Simulation summary

The complex formed by H in an interstitial position and substitutional P on the Si site in 4H-SiC (4H polytype, charge 0, Cs symmetry) was studied in PBEsol at r2SCAN's lattice, where its H–P bond length at the defect equals 1.642 Å.
Within PBEsol at r2SCAN's lattice, the complex formed by H in an interstitial position and substitutional Cd on the Ga site in GaP (charge 0, C3v symmetry) is found to have a length of the H–P bond at the defect center in a supercell of 64 lattice sites with single-k-point sampling of 1.420 Å.
Within PBEsol at r2SCAN's lattice, the complex formed by H in an interstitial position and substitutional P on the Si site in sinoite (Si2N2O) (charge 0, C1 symmetry) is found to have a H–P bond length at the defect of 1.434 Å.
Within r2SCAN, the complex formed by H in an interstitial position and substitutional Be on the In site in InP (charge 0, C3v symmetry) (remark: further local modes may be missing) is found to have a length of the H–P bond at the defect center in a supercell of 64 lattice sites with single-k-point sampling of 1.417 Å, a length of the Be–H bond at the defect center in a supercell of 64 lattice sites with single-k-point sampling of 2.072 Å and a total spin magnetic moment of 0 μ_B.
The complex formed by H in an interstitial position and substitutional P on the S site in 2H-MoS2 (2H polytype, at the measured lattice, charge 0, C3v symmetry) was studied in r2SCAN, where its H–P bond length at the defect equals 1.401 Å and its total spin magnetic moment equals 0 μ_B.